A (100) slab of orthorhombic Sr₂ScGaTe₅ (#36) (top layer Sr₂ScGaTe₅, then Sr₂ScGaTe₅, from the bulk band edges) was studied in r2SCAN+rVV10, where its conduction band minimum below the vacuum level equals 3.89 eV.
Within HSE06, a Cl substitutional on O in monoclinic C₄H₄BrN₂NaO₃ (#15) (site 8f at 0.15 0.36 0.86) is found to have a (+1/0) level relative to the valence band maximum of 1.87 eV, a (+1/0) level's depth below the conduction band minimum of 2.60 eV, a (0/-1) level relative to the valence band maximum of 4.05 eV and a (0/-1) level's depth below the conduction band minimum of 0.42 eV.
rhombohedral BeTe (#166) was studied in HSE06, where its calculated monolayer band gap equals 2.71 eV.
Pt migration by the interstitial mechanism in Ga2O3 (β-phase, charge 0) was studied in r2SCAN (remark: this method missed its lab check), where its diffusion barrier along [0 1 0] equals 0.87 eV.
Within r2SCAN+rVV10, a (111) slab of orthorhombic Ag₂GaSbTe₄ (#42) (top layer Ag, then Te and, on the other side, top layer Te, then Sb) is found to have a surface energy γ̄ (mean of top and bottom surfaces) of 0.41 J/m^2 and a half the trace of the mean surface stress tensor (tensile positive) of 0.3 N/m.
A complex of a C substitutional on O and a Mg substitutional on Zr in monoclinic ZrO₂ (#14) was studied in HSE06, where its metastable (+1/0) level relative to the valence band maximum equals 3.55 eV, its metastable (+1/0) level's depth below the conduction band minimum equals 1.66 eV, its metastable (0/-1) level relative to the valence band maximum equals 3.73 eV, its metastable (0/-1) level's depth below the conduction band minimum equals 1.47 eV, its metastable (-1/-2) level relative to the valence band maximum equals 3.54 eV and its metastable (-1/-2) level's depth below the conduction band minimum equals 1.67 eV.
Within r2SCAN, a disordered solid solution of Mg₀.₅Tb₀.₅S (#225) is found to have an atomic volume of 19.7 A^3/atom.
Within r2SCAN, the (10-11) surface of SrIrTeO6 (P312) (ending in 2 O over Ir, from the bulk band edges) is found to have an IP of 5.03 eV.
Within r2SCAN, the (10-2) surface of Hf(SeO3)2 (P21/c) (ending in half a plane of HfSe2 over O, from the bulk band edges) is found to have a conduction band minimum below the vacuum level of 2.53 eV.
A neutral vanadium monovacancy in tetragonal ZrV₂Ga₄ (#139) (V-rich) was studied in r2SCAN, where its energy of formation equals 2.17 eV.
A (100) slab of cubic BiRhS (#198) (top layer BiS, then Rh) was studied in r2SCAN, where its ESS − EV (filled surface states) equals 0.20 eV, its onset of empty surface states below the bulk CB edge equals 0.16 eV and its isotropic surface stress f (tensile positive) equals 0.0 N/m.
Within HSE06, a B substitutional on C in trigonal Cs₂PtC₂ (#164) (remark: further charges may be stable) is found to have a (0/-1) level relative to the valence band maximum of 0.91 eV and a (0/-1) level's depth below the conduction band minimum of 1.02 eV.
The (10-1) surface of BaSr5O6 (C2/m) (ending in BaSr5O6 over BaSr5O6, from the bulk band edges) was studied in r2SCAN, where its conduction band minimum below the vacuum level equals 0.35 eV.
Within r2SCAN, a (101̄4) slab of ilmenite-type LiNbO₃ (top layer O, then 2 O, from the bulk band edges) is found to have a conduction band minimum below the vacuum level of 3.46 eV. Experimentally, LiNbO3 (R3c) has an electron affinity of 1.5 eV.
Within HSE06, a Sc substitutional on Mg in orthorhombic Rb₄Mg₃H₁₀ (#64) (site 8f at 0 0.12 0.84) is found to have a (+1/0) level relative to the valence band maximum of 2.92 eV, a (+1/0) level's depth below the conduction band minimum of 1.54 eV, a (0/-1) level relative to the valence band maximum of 4.27 eV and a (0/-1) level's depth below the conduction band minimum of 0.20 eV.
An As substitutional on Si in cubic Ru₂HfSi (#225) (in the growth that favours it most) was studied in r2SCAN with HSE06 band edges, where its formation energy with the Fermi level at midgap equals 0.99 eV.
Ga on Si's site next to interstitial Cu in α-quartz SiO2 (P3221) was studied in HSE06, where its (+1/0) level relative to the valence band maximum equals 2.72 eV and its (+1/0) level's depth below the conduction band minimum equals 5.06 eV.
The (10-12) surface of Ba2SrO3 (P-3m1) (ending in Ba2SrO3 over Ba2SrO3) was studied in r2SCAN, where its ESS − EV (filled surface states) equals 0.17 eV and its isotropic surface stress f (tensile positive) equals 1.6 N/m.
Within r2SCAN with HSE06 band edges, a Sr monovacancy in orthorhombic Sr₂Bi₂O₇ (#74) (site 4c at 0.25 0.25 0.25) is found to have a (+3/+2) level relative to the valence band maximum of 0.17 eV, a (+3/+2) level's depth below the conduction band minimum of 1.50 eV, a (+2/+1) level relative to the valence band maximum of 1.06 eV and a (+2/+1) level's depth below the conduction band minimum of 0.61 eV.
A F substitutional on Se in monoclinic Li₂ZnSnSe₄ (#7) (site 2a at 0.38 0.33 0.25) was studied in r2SCAN with HSE06 band edges (remark: further charges may be stable), where its (+1/-1) level relative to the valence band maximum equals 1.35 eV and its (+1/-1) level's depth below the conduction band minimum equals 1.22 eV.
A neutral Ga vacancy in D03 Fe3Ga (Fm-3m) (Ga-rich) was studied in r2SCAN (remark: Another defect let the crystal relax to a form that is 8 meV per atom lower, so the crystal may be unstable, though in a metal so small a gain may come from the sampling of k-points), where its change in total magnetic moment equals -0.1 Bohr magnetons.
Within r2SCAN, La in dilute solid solution in cubic TaW₇ (#229) (remark: it replaces Ta) is found to have a solution energy at the solubility limit of 4.54 eV and a solute relaxation volume of 5.9 Å³ per solute atom.
Within DD-RSH-CAM, O vacancy in BiRhO3 (Pnma) (site 8d at 0.19 0.54 0.67) is found to have a (0/-1) level relative to the valence band maximum of 0.74 eV and a (0/-1) level's depth below the conduction band minimum of 1.15 eV.
Within r2SCAN, C on Al's site next to a vacancy of O in α-Al2O3 (R-3c) (remark: C_Al–v_O(-2) can rearrange into a lower defect; C_Al–v_O can rearrange into a lower defect) is found to have a metastable (-2/-3) level relative to the valence band maximum of 6.54 eV.
Within r2SCAN, Sr on Hf's site next to Ta on Hf's site in HfO2 (Pca21) (remark: some electrons of Sr_Hf–Ta_Hf(-6) may be the host's own; Sr_Hf–Ta_Hf(-6) may not be converged; Sr_Hf–Ta_Hf(-7) may not be converged; some electrons of Sr_Hf–Ta_Hf(-7) may be the host's own) is found to have a (-6/-7) level relative to the valence band maximum of 5.10 eV.
Within r2SCAN with HSE06 band edges, a Si substitutional on Al in tetragonal CuZn₂AlS₄ (#121) is found to have a number of singly occupied orbitals in the +1 charge state of 0.00, a number of singly occupied orbitals in the 0 charge state of 1 and a number of singly occupied orbitals in the -1 charge state of 0.00.
Within r2SCAN, a (101̄) slab of monoclinic MoMn₂P₁₂ (#15) (top layer P, then 3 P) is found to have a shift of the outer P atoms toward the vacuum, relative to the slab midplane of 0.12 Å.
Within r2SCAN with HSE06 band edges, F on S's site in Sc3InS6 (R3) (site 9b at 0.0 0.69 0.6, in the growth that favours it most) (remark: further charges may be stable) is found to have a formation energy with the Fermi level at midgap of 0.41 eV.
Within r2SCAN, a (110) slab of tetragonal Ca₂Au₂Pb (#127) (top layer half a plane of Pb, then Ca) is found to have a work function φ of 3.59 eV.
Within r2SCAN+U, the (11-20) surface of La3Mn2Sb3O14 (R-3m) (ending in half a plane of La2Sb2 over 2 O) is found to have an onset of empty surface states below the bulk CB edge of 0.38 eV and an isotropic surface stress f (tensile positive) of 0.5 N/m.
A complex of an Al substitutional on Ge and a Si substitutional on Ge in alpha-quartz GeO₂ (#152) was studied in HSE06 (remark: shallow levels aren't counted), where its highest stable charge state equals 1 e and its lowest stable q equals -1 e.
A (001) slab of tetragonal HgZnTe₂ (#115) (top layer half a plane of Hg, then Te) was studied in r2SCAN+rVV10, where its shift of the outer Hg atoms toward the vacuum, relative to the slab midplane equals -1.32 Å.